DFT results

monoclinic BaBiO3 (space group C2/m); r²SCAN; static dielectric constant: 35 [lab value: static permittivity 30.4]
Lu2AgCuTe4 (lutetium silver copper telluride) (space group P3m1); r2SCAN+rVV10; static dielectric constant: 16
RbNbWO6 (space group P212121); r²SCAN; static dielectric constant: 8
Mg2TiO4 (magnesium titanium oxide) (space group Cmmm); r²SCAN; static dielectric constant: 46 [lab value: Mg2TiO4 (Fd-3m): static permittivity 14.4 (ceramic, microwave frequency)]
LuCuO2 (lutetium copper oxide) (space group R-3m); r²SCAN; static dielectric constant: 10
BaBC3N3 (space group R-3c); r²SCAN; static dielectric constant: 9
cubic Li3Sb; HSE; static dielectric constant: 22
intermetallic RbCaBi (space group P4/nmm); r2SCAN+rVV10; static dielectric constant: 10